DFT (r2SCAN) gives Li15MnO8 (Pmm2) a density of 2.05 g/cm³ and a cohesive energy of 3.84 eV/atom. DFT (r2SCAN) gives Co$_{2}$RhPt (P2/m) a density of 13.32 g/cm³, an energy above competing phases of 29 meV/atom, a cohesive energy of 5.19 eV/atom and a states at Fermi level of 0.69 per eV per atom. r2SCAN+rVV10 predicts that Cu$_{2}$GaBTe$_{4}$ (I-4) has a density of 6.19 g/cm³, an energy above competing phases of 87 meV/atom and a cohesive energy of 3.54 eV/atom. r2SCAN+rVV10 predicts that ordered AlAs$_{0.25}$P$_{0.75}$ (P3m1) has a density of 2.73 g/cm³, an energy above competing phases of 11 meV/atom and a cohesive energy of 4.28 eV/atom. DFT (r2SCAN) predicts that Ag$_{2}$HfO$_{3}$ (P31m) has a density of 8.06 g/cm³, an energy above competing phases of 53 meV/atom and a cohesive energy of 5.36 eV/atom. DFT (r2SCAN) predicts that BeGaSiN$_{3}$ (Cc) has a density of 4.44 g/cm³, an energy above competing phases of 29 meV/atom and a cohesive energy of 5.40 eV/atom. r2SCAN+rVV10 gives BiAlI4Br2 (P-1) a density of 4.66 g/cm³, an energy above competing phases of 19 meV/atom and a cohesive energy of 2.66 eV/atom. DFT (r2SCAN) predicts that Zr$_{8}$TiTa$_{3}$Pd$_{32}$Al$_{14}$ (Cmm2) has a density of 9.24 g/cm³, an energy above competing phases of 51 meV/atom, a cohesive energy of 5.19 eV/atom and a states at Fermi level of 0.43 per eV per atom. DFT (r2SCAN) predicts that Ca$_{2}$MnVO$_{6}$ (P2$_{1}$/c) has a density of 4.50 g/cm³, an energy above competing phases of 48 meV/atom and a cohesive energy of 5.74 eV/atom. hybrid DFT (HSE06) predicts that Ca7Cu8NiO16 (Pmm2) has a density of 4.89 g/cm³ and an energy above competing phases of 50 meV/atom. r2SCAN+rVV10 predicts that BiMg$_{4}$Al$_{5}$Te$_{10}$ (P1) has a density of 4.41 g/cm³, an energy above competing phases of 22 meV/atom and a cohesive energy of 3.34 eV/atom. DFT (r2SCAN) gives Ba$_{3}$Cu$_{2}$In$_{2}$O$_{5}$Se$_{2}$ (I4/mmm) a density of 6.66 g/cm³, an energy above competing phases of -1 meV/atom and a cohesive energy of 4.61 eV/atom. DFT (r2SCAN) predicts that ZnBe$_{3}$O$_{4}$ (I-42m) has a density of 4.08 g/cm³, an energy above competing phases of 82 meV/atom and a cohesive energy of 5.57 eV/atom. DFT (r2SCAN) predicts that Ti$_{3}$Ag$_{4}$C$_{2}$ (P-3m1) has a density of 7.62 g/cm³, an energy above competing phases of 25 meV/atom, a cohesive energy of 5.01 eV/atom and a states at Fermi level of 0.36 per eV per atom. r2SCAN+U gives K$_{3}$Mo$_{2}$O$_{8}$ (C2/m) a density of 3.24 g/cm³ and an energy above competing phases of 86 meV/atom. DFT (r2SCAN) predicts that Eu$_{2}$Pd$_{6}$Si (R-3m) has a density of 9.87 g/cm³, an energy above competing phases of -32 meV/atom, a cohesive energy of 4.53 eV/atom and a states at Fermi level of 0.97 per eV per atom. DFT (r2SCAN) predicts that MnFe$_{3}$Pd$_{5}$ (C2) has a density of 9.85 g/cm³, an energy above competing phases of 85 meV/atom, a cohesive energy of 4.34 eV/atom and a states at Fermi level of 0.68 per eV per atom. DFT (r2SCAN) predicts that Ba$_{4}$Ge$_{3}$O$_{10}$ (C2/c) has a density of 5.36 g/cm³, an energy above competing phases of 36 meV/atom and a cohesive energy of 5.39 eV/atom. DFT (r2SCAN) gives GdCu$_{18}$In$_{9}$Ga$_{8}$O$_{36}$ (P-3m1) a density of 6.38 g/cm³, an energy above competing phases of 71 meV/atom and a cohesive energy of 4.48 eV/atom. DFT (r2SCAN) gives zinc-blende beryllium sulphide a density of 2.35 g/cm³, an energy above competing phases of -1225 meV/atom and a cohesive energy of 4.59 eV/atom. In experiments on it, the density is 2.36 g/cm³ (cubic, 298 K) and the cohesive energy is 199.7 kcal/mol. DFT (r2SCAN) predicts that CsLiB2C14 (Pmma) has a density of 2.52 g/cm³, an energy above competing phases of 10 meV/atom, a cohesive energy of 6.87 eV/atom and a states at Fermi level of 0.02 per eV per atom. r2SCAN+rVV10 gives Ca$_{2}$BiAt (P6$_{3}$/mmc) a density of 5.69 g/cm³ and an energy above competing phases of 19 meV/atom. rev-vdW-DF2 gives CsXe$_{34}$I (P-6m2) a density of 3.77 g/cm³ and an energy above competing phases of 59 meV/atom. r2SCAN+rVV10 predicts that NaSr$_{3}$Th$_{2}$Cu$_{5}$Si$_{5}$ (R3m) has a density of 5.47 g/cm³, an energy above competing phases of 49 meV/atom, a cohesive energy of 4.48 eV/atom and a states at Fermi level of 0.28 per eV per atom. DFT (r2SCAN) predicts that K$_{6}$W$_{2}$O$_{9}$ (Fm-3m) has a density of 2.89 g/cm³, an energy above competing phases of 126 meV/atom and a cohesive energy of 4.84 eV/atom. DFT (r2SCAN) gives CePmN2 (R-3m) a density of 7.90 g/cm³, an energy above competing phases of -1 meV/atom and a states at Fermi level of 0.49 per eV per atom. DFT (r2SCAN) gives TaSiAs (P4/nmm) a density of 9.78 g/cm³, an energy above competing phases of -50 meV/atom, a cohesive energy of 5.68 eV/atom and a states at Fermi level of 0.24 per eV per atom. r2SCAN+rVV10 gives Ti$_{4}$Nb$_{2}$AgHg (Pmmm) a density of 8.25 g/cm³, an energy above competing phases of 84 meV/atom, a cohesive energy of 4.65 eV/atom and a states at Fermi level of 0.68 per eV per atom. DFT (r2SCAN) gives LiTlF$_{4}$ (P6$_{3}$mc) a density of 6.20 g/cm³, an energy above competing phases of 132 meV/atom and a cohesive energy of 3.49 eV/atom. DFT (r2SCAN) gives Ni$_{7}$CuGe$_{2}$Si$_{2}$ (P-62m) a density of 8.10 g/cm³, an energy above competing phases of 20 meV/atom, a cohesive energy of 4.82 eV/atom and a states at Fermi level of 0.19 per eV per atom. r2SCAN+rVV10 gives thallium(III) selenide (Tl$_{2}$Se$_{3}$) (R-3m) a density of 8.30 g/cm³, an energy above competing phases of 116 meV/atom, a cohesive energy of 2.74 eV/atom and a states at Fermi level of 0.21 per eV per atom. DFT (r2SCAN) gives Cs$_{2}$Pd$_{3}$ (R-3m) a density of 5.77 g/cm³, a cohesive energy of 2.62 eV/atom and a states at Fermi level of 0.469 per eV per atom.